The (111) face of magnesium scandium nitride (Mg₂Sc₆N) (Fm-3m) (film thickness 20.9 Å) was studied in DFT (LDA), where its work function Φ equals 3.28 eV.